Simulation summary

Calculations on the reaction [C4H12NSi]* + Ru(C6H6)(chd) → [C4H12NSi]Ru(C6H6)* + chd (Ru(C6H6)(chd) = (benzene)(1,3-cyclohexadiene)ruthenium) at a full inhibitor layer of bis(dimethylamino)dimethylsilane (bound by SiMe2(NMe2)2 + H* → SiC4H12N* + C2H7N; 2.1 per nm²), less one molecule per cell, on amorphous SiO$_2$ with 4.1×10¹⁴ OH/cm² (in-plane cell area 1.45 nm², pressure of the gas 10 Pa) with transition-state theory on r2SCAN+rVV10 (remark: not checked against measurements; a spectator ligand has slipped on or left its metal; an unconfirmed saddle; one patch of a glass that a learned potential made; the reference layer relaxed to a lower form; the slab has a lower form; with estimated vibrations) yield a log10 of net reaction events per site per second at 150 °C, disregarding competing reactions of -24.0, a log10 of net reaction events per site per second at 250 °C, disregarding competing reactions of -19.7 and a log10 of net reaction events per site per second at 350 °C, disregarding competing reactions of -16.8. With transition-state theory on optB88-vdW//r2SCAN+rVV10, we obtain for the reaction SiMe3(OMe) → SiMe3* + OMe* (SiMe3(OMe) = methoxytrimethylsilane) on clean Ru(0001) surface (in-plane cell area 1.01 nm², pressure of the gas 10 Pa) (remark: r2SCAN+rVV10 missed its lab check on sticking probabilities; crowded by its periodic images; from a constrained structure, not a true saddle; the product can fall back, so it assumes a further step that takes 1 s; with estimated vibrations) a log10 of net reaction events per site per second at 150 °C, disregarding competing reactions of -3.0, a log10 of net reaction events per site per second at 250 °C, disregarding competing reactions of -5.2, a log10 of net reaction events per site per second at 350 °C, disregarding competing reactions of -6.7 and a log10 of net reaction events per site per second at 450 °C, disregarding competing reactions of -7.8. With transition-state theory on rev-vdW-DF2//r2SCAN+rVV10, we obtain for the reaction APTES → SiC9H23NO3* (in which the surface's N-Si bond parts; APTES = (3-aminopropyl)triethoxysilane) on amorphous Si$_3$N$_4$ with surface densities of 4.3 NH$_2$ and 4.3 NH per nm² (in-plane cell area 1.16 nm², pressure of the gas 10 Pa) (remark: this method missed its lab check on sticking probabilities; crowded by its periodic images; its edge-sharing tetrahedra may be unusually reactive; one patch of a glass that a learned potential made; other bonds change too; the product can fall back, so it assumes a further step that takes 1 s; the slab has a lower form; with estimated vibrations) a log10 of net reaction events per site per second at 150 °C, disregarding competing reactions of -6.1, a log10 of net reaction events per site per second at 250 °C, disregarding competing reactions of -5.4, a log10 of net reaction events per site per second at 350 °C, disregarding competing reactions of -4.9 and a log10 of net reaction events per site per second at 450 °C, disregarding competing reactions of -5.8. With transition-state theory on optB88-vdW//r2SCAN+rVV10, we obtain for the reaction Ru(tmm)(CO)3 → Ru(tmm)(CO)2* + CO* (Ru(tmm)(CO)3 = tricarbonyl(trimethylenemethane)ruthenium) at a full inhibitor layer of pyrrole (bound by pyrrole → C4H4N* + ½ H2; 3.9 per nm²), less one molecule per cell, on bare (100) face of TiN (in-plane cell area 1.78 nm², pressure of the gas 10 Pa) (remark: not checked against measurements; no saddle was found; the inhibitors move aside, over an unknown barrier; the product can fall back, so it assumes a further step that takes 1 s; the products lie above the transition state; with estimated vibrations) a log10 of net reaction events per site per second at 150 °C, disregarding competing reactions of -14.1, a log10 of net reaction events per site per second at 250 °C, disregarding competing reactions of -13.3 and a log10 of net reaction events per site per second at 350 °C, disregarding competing reactions of -13.4. Calculations on the reaction MeSH → CH3S* + H* (by C-H scission; MeSH = methanethiol) on clean Mo(110) surface (in-plane cell area 1.12 nm², pressure of the gas 10 Pa) with transition-state theory on optB88-vdW//r2SCAN+rVV10 (remark: r2SCAN+rVV10 missed its lab check on sticking probabilities; assumes that the H is carried off; with estimated vibrations) yield a log10 of net reaction events per site per second at 150 °C, disregarding competing reactions of 4.4, a log10 of net reaction events per site per second at 250 °C, disregarding competing reactions of 4.5, a log10 of net reaction events per site per second at 350 °C, disregarding competing reactions of 4.5 and a log10 of net reaction events per site per second at 450 °C, disregarding competing reactions of 4.4. With transition-state theory on HSE06-D3(BJ)//r2SCAN+rVV10, we obtain for the reaction O-H* + MoCl5 → O-MoCl4* + HCl at a full inhibitor layer of butyl(dimethylamino)dimethylsilane (bound by SiMe2(nBu)(NMe2) + H* → SiC6H15* + C2H7N; 2.7 per nm²), less one molecule per cell, on amorphous Al2O3 with 7.2 OH per nm² (1.11 nm² cell, gas at 10 Pa) (remark: not checked against measurements; an unconfirmed saddle; one patch of a glass that a learned potential made; the reference layer relaxed to a lower form; the separated products may be too high; the slab has a lower form; with estimated vibrations) a log10 of net reaction events per site per second at 250 °C, disregarding competing reactions of 0.8, a log10 of net reaction events per site per second at 400 °C, disregarding competing reactions of 0.2 and a log10 of net reaction events per site per second at 550 °C, disregarding competing reactions of 0.0. With transition-state theory on rev-vdW-DF2//r2SCAN+rVV10, we obtain for the reaction O-H* + MoO2Cl2 → O-MoO2Cl* + HCl at a full inhibitor layer of aniline (bound by aniline + OH* → C6H6N* + H2O; 2.7 per nm²), less one molecule per cell, on amorphous TiO2 with 4.1 OH per nm² (1.46 nm² cell, gas at 10 Pa) (remark: not checked against measurements; one patch of a glass that a learned potential made; with estimated vibrations) a log10 of net reaction events per site per second at 250 °C, disregarding competing reactions of 2.0, a log10 of net reaction events per site per second at 400 °C, disregarding competing reactions of 1.3 and a log10 of net reaction events per site per second at 550 °C, disregarding competing reactions of 1.0. Calculations on the reaction O-H* + HfCl4 → O-HfCl3* + HCl at a full inhibitor layer of butylphosphonic acid (bound by BuPO3H2 + OH* → PC4H10O3* + H2O; 4.5 per nm²), less one molecule per cell, on hydroxylated monoclinic ZrO2(-111), with 4.5 bridging OH per nm² (1.33 nm² cell, gas at 10 Pa) with transition-state theory on rev-vdW-DF2//r2SCAN+rVV10 (remark: not checked against measurements; from a constrained structure, not a true saddle; other bonds change too; the reference layer relaxed to a lower form; the separated products may be too high; the true top may be higher; with estimated vibrations) yield a log10 of net reaction events per site per second at 150 °C, disregarding competing reactions of -7.2, a log10 of net reaction events per site per second at 250 °C, disregarding competing reactions of -5.9 and a log10 of net reaction events per site per second at 350 °C, disregarding competing reactions of -5.0. With transition-state theory on rev-vdW-DF2//r2SCAN+rVV10, we obtain for the reaction Hf(NMe2)4 → HfC8H24N4(H)* (in which the surface's O-H bond parts, with what it took from the surface in brackets; Hf(NMe2)4 = tetrakis(dimethylamido)hafnium) at a full inhibitor layer of butylamine (bound by BuNH2 + OH* → C4H10N* + H2O; 4.2 per nm²), less one molecule per cell, on amorphous HfO$_2$ with 6.7×10¹⁴ OH/cm² (in-plane cell area 1.19 nm², pressure of the gas 10 Pa) (remark: not checked against measurements; from a constrained structure, not a true saddle; one patch of a glass that a learned potential made; the product can fall back, so it assumes a further step that takes 1 s; the top may be a constrained point on the way into the layer; with estimated vibrations) a log10 of net reaction events per site per second at 150 °C, disregarding competing reactions of -15.4, a log10 of net reaction events per site per second at 250 °C, disregarding competing reactions of -16.4 and a log10 of net reaction events per site per second at 350 °C, disregarding competing reactions of -17.1. With transition-state theory on r2SCAN+rVV10, we obtain for the reaction HfCp2Me2 → Hf(C5H5)2Me* + Me* (HfCp2Me2 = bis(cyclopentadienyl)dimethylhafnium) at a full inhibitor layer of butanal (bound by butanal → C4H7O* + ½ H2; 4.0 per nm²) on bare W(110) (1.48 nm² cell, gas at 10 Pa) (remark: not checked against measurements; a product has no bond to the surface, and might desorb; from a constrained structure, not a true saddle; other bonds change too; the inhibitors move aside, over an unknown barrier; the top may be a constrained point on the way into the layer; with estimated vibrations) a log10 of net reaction events per site per second at 150 °C, disregarding competing reactions of 0.0, a log10 of net reaction events per site per second at 250 °C, disregarding competing reactions of -0.4 and a log10 of net reaction events per site per second at 350 °C, disregarding competing reactions of -0.6. With transition-state theory on r2SCAN+rVV10, we obtain for the reaction Si-H* + HfCp(NMe2)3 → Si-NMe2* + HfH(C5H5)(NMe2)2 (HfCp(NMe2)3 = (cyclopentadienyl)tris(dimethylamido)hafnium) on Si(100)-(2×1) with two H per dimer, one on each dimer atom (in-plane cell area 1.18 nm², pressure of the gas 10 Pa) (remark: this method missed its lab check on sticking probabilities; a lower path may exist; with estimated vibrations) a log10 of net reaction events per site per second at 150 °C, disregarding competing reactions of -9.1, a log10 of net reaction events per site per second at 250 °C, disregarding competing reactions of -7.8, a log10 of net reaction events per site per second at 350 °C, disregarding competing reactions of -6.9 and a log10 of net reaction events per site per second at 450 °C, disregarding competing reactions of -6.2. Calculations on the reaction C3H9Si* + H2O → C3H10OSi + H* at a full inhibitor layer of (dimethylamino)trimethylsilane (bound by SiMe3(NMe2) + H* → SiC3H9* + C2H7N; 2.7 per nm²) on amorphous MoO3 with 4.1 OH per nm² (a model of molybdenum's native oxide) (1.46 nm² cell, gas at 10 Pa) with transition-state theory on optB88-vdW//r2SCAN+rVV10 (remark: r2SCAN+rVV10 missed its lab check on layers' densities and losses; an approximate top, which may be no true saddle; one patch of a glass that a learned potential made; the loss may only thin the layer; with estimated vibrations) yield a log10 of net reaction events per site per second at 150 °C, disregarding competing reactions of -9.9, a log10 of net reaction events per site per second at 250 °C, disregarding competing reactions of -7.9, a log10 of net reaction events per site per second at 350 °C, disregarding competing reactions of -6.5 and a log10 of net reaction events per site per second at 450 °C, disregarding competing reactions of -5.5.